According to DFT (LDA), a rutile cell of 16 TiO$_2$ formula units with 1 Ti replaced with Lu and 1 H inserted interstitially (most stable configuration found, fully relaxed cell, P1 symmetry, parent rutile axes a ≤ b, monodomain response at 0 K and fixed strain) (remark: the same calculation in r2SCAN+rVV10 missed its lab check; the rutile cell can't hold a distortion that may lower it; the cell is polar, so this may be a frozen ferroelectric's response; undoped rutile TiO2 comes out much too soft) has a permittivity between fields of ±1 MV/cm (along c) of 223, a polarization induced by 1 MV/cm (along c, in the stiffer sense) of 16.78 μC/cm², an energy density stored at 1 MV/cm (along c, in the stiffer sense) of 7.60 J/cm³, a polarization induced by 1 MV/cm (along c, in the softer sense) of 22.61 μC/cm² and an energy density stored at 1 MV/cm (along c, in the softer sense) of 10.21 J/cm³.
At the DFT (LDA) level, Sr-doped rutile TiO$_2$ with 1 Sr replacing Ti and 1 O vacancy per 12 formula units (most stable configuration found, fully relaxed cell, P1 symmetry, parent rutile axes a ≤ b, monodomain response at 0 K and fixed strain) (remark: the same calculation in r2SCAN+rVV10 missed its lab check; the rutile cell is probably only metastable; the rutile cell is partly reconstructed; the rutile cell can't hold a distortion that may lower it; the cell is polar, so this may be a frozen ferroelectric's response; undoped rutile TiO2 comes out much too soft) shows a permittivity between fields of ±1 MV/cm (along b) of 63.1, a polarization induced by 1 MV/cm (along b, in the stiffer sense) of 5.45 μC/cm², an energy density stored at 1 MV/cm (along b, in the stiffer sense) of 2.70 J/cm³, a polarization induced by 1 MV/cm (along b, in the softer sense) of 5.55 μC/cm² and an energy density stored at 1 MV/cm (along b, in the softer sense) of 2.78 J/cm³.
According to DFT (LDA), perovskite SrZrO3 with 1 Sr vacancy and 1 O vacancy in 8 formula units (lowest arrangement found, stress-free, space group Pm, pseudocubic axes a ≤ b ≤ c, single domain at 0 K and fixed strain) (remark: not checked against measurements) has a permittivity between fields of ±1 MV/cm (along c) of 29.2, a polarization induced by 1 MV/cm (along c) of 2.49 μC/cm² and an energy density stored at 1 MV/cm (along c) of 1.25 J/cm³.
According to DFT-PBEsol, a rutile (100) TiO$_2$/ZrO$_2$ SL (7 and 1 cation planes alternating, σ = 0, space group P2, ideal rutile-cell axes, monodomain, T = 0 K, strain held fixed) (remark: the same calculation in r2SCAN+rVV10 missed its lab check; the rutile cell can't hold a distortion that may lower it; functionals disagree on whether it's polar; the cell is polar, so this may be a frozen ferroelectric's response; undoped rutile TiO2 comes out much too soft) has a permittivity between fields of ±1 MV/cm (normal to the layers) of 133, a polarization induced by 1 MV/cm (normal to the layers) of 11.73 μC/cm² and an energy density stored at 1 MV/cm (normal to the layers) of 5.96 J/cm³.
At the r2SCAN+rVV10 with PBEsol's Born charges and ε∞ level, perovskite (SrZrO$_3$)_8 containing 1 Sr-site La and 1 O-site N (minimum-energy configuration among those sampled, fully optimized, Pm symmetry, a ≤ b ≤ c in pseudocubic notation, monodomain, clamped-cell response at 0 K) (remark: not checked against measurements; the cell is polar, so this may be a frozen ferroelectric's response) shows a permittivity between fields of ±1 MV/cm (along c) of 38.4, a polarization induced by 1 MV/cm (along c) of 3.31 μC/cm² and an energy density stored at 1 MV/cm (along c) of 1.65 J/cm³.
According to DFT (LDA), Ca$_5$Hf$_4$O$_{13}$ in the Ruddlesden-Popper structure (strain-fixed, single-domain Cmc2_1 at 0 K, stress-free, a ≤ b in the ideal Ruddlesden-Popper setting) (remark: not checked against measurements) has a permittivity between fields of ±1 MV/cm (along c) of 24.7, a polarization induced by 1 MV/cm (along c) of 2.10 μC/cm² and an energy density stored at 1 MV/cm (along c) of 1.05 J/cm³.
At the DFT (LDA) level, perovskite (SrTiO$_3$)_8 containing 1 Sr-site Na and 1 Ti-site Nb (one SQS configuration, stress-free cell, SG Cm, axes ordered a ≤ b ≤ c (pseudocubic), single domain, 0 K, fixed strain) (remark: the same calculation in r2SCAN+rVV10 missed its lab check; seems to include a switch that may be irreversible; the cell is polar, so this may be a frozen ferroelectric's response; omits the quantum motion that keeps real SrTiO3 non-polar) shows a permittivity between fields of ±1 MV/cm (along c) of 212, a polarization induced by 1 MV/cm (along c, in the stiffer sense) of 10.24 μC/cm², an energy density stored at 1 MV/cm (along c, in the stiffer sense) of 4.47 J/cm³, a polarization induced by 1 MV/cm (along c, in the softer sense) of 27.12 μC/cm² and an energy density stored at 1 MV/cm (along c, in the softer sense) of 9.10 J/cm³.
At the r2SCAN+rVV10 with PBEsol's Born charges and ε∞ level, perovskite (SrZrO$_3$)_8 containing 1 substitutional Ce at Zr positions (unstressed P-1 cell, pseudocubic setting a ≤ b ≤ c, monodomain, constant strain, 0 K) (remark: not checked against measurements) shows a permittivity between fields of ±1 MV/cm (along a) of 38.4, a polarization induced by 1 MV/cm (along a) of 3.31 μC/cm² and an energy density stored at 1 MV/cm (along a) of 1.65 J/cm³.
At the DFT (LDA) level, perovskite SrZrO3 with 1 Al for Zr and 1 Ta for Zr in 8 formula units (lowest arrangement found, stress-free, space group P-1, pseudocubic axes a ≤ b ≤ c, single domain at 0 K and fixed strain) (remark: not checked against measurements) shows a permittivity between fields of ±1 MV/cm (along c) of 48.5, a polarization induced by 1 MV/cm (along c) of 4.20 μC/cm² and an energy density stored at 1 MV/cm (along c) of 2.09 J/cm³.
At the r2SCAN+rVV10 with PBEsol's Born charges and ε∞ level, Ti-site co-substituted CaTiO$_3$ perovskite (1 In + 1 Nb, 8-f.u. cell) (most stable configuration found, fully relaxed, P1 symmetry, pseudocubic a ≤ b ≤ c, clamped single-domain values at 0 K) (remark: this method missed its lab check; seems to include a switch that may be irreversible; the cell is polar, so this may be a frozen ferroelectric's response; r2SCAN+rVV10 overestimates undoped CaTiO3's permittivity) shows a permittivity between fields of ±1 MV/cm (along a) of 156, a polarization induced by 1 MV/cm (along a, in the stiffer sense) of 10.58 μC/cm², an energy density stored at 1 MV/cm (along a, in the stiffer sense) of 4.43 J/cm³, a polarization induced by 1 MV/cm (along a, in the softer sense) of 16.86 μC/cm² and an energy density stored at 1 MV/cm (along a, in the softer sense) of 5.81 J/cm³.
According to DFT-PBEsol, perovskite (BaTiO$_3$)_8 containing 1 Ti-site Mg and 2 Ba-site La (clamped single-domain crystal at 0 K, lowest-energy atomic arrangement found, optimized at zero stress, space group Cm, referred to pseudocubic axes a ≤ b ≤ c) (remark: the same calculation in r2SCAN+rVV10 missed its lab check; functionals disagree on whether it's polar; seems to include a switch that may be irreversible; the cell is polar, so this may be a frozen ferroelectric's response) has a permittivity between fields of ±1 MV/cm (along a) of 187, a polarization induced by 1 MV/cm (along a, in the stiffer sense) of 12.43 μC/cm², an energy density stored at 1 MV/cm (along a, in the stiffer sense) of 4.64 J/cm³, a polarization induced by 1 MV/cm (along a, in the softer sense) of 20.57 μC/cm² and an energy density stored at 1 MV/cm (along a, in the softer sense) of 4.63 J/cm³.